First-principles data

When AgNi₇ in Fm3̄m is calculated with EAM (force field), the lowest optical phonon at the zone centre (negative if imaginary) is 97.02 cm⁻¹.
When ordered Ba₀.₅Ca₀.₅LiZn in P3̄m1 is calculated with PET-MAD-S 1.6 (machine-learned potential), the lowest optical phonon at the zone centre (negative if imaginary) is 52.42 cm⁻¹.
We ran SevenNet-l3i5 (machine-learned potential) on TlScSSe in P6̄m2 and found that its lowest optical phonon at the zone centre (negative if imaginary) is 27.84 cm⁻¹.
When SnCdPb₂Te₄ in R3m is calculated with r2SCAN, the lowest optical phonon at the zone centre (negative if imaginary) is 24.97 cm⁻¹.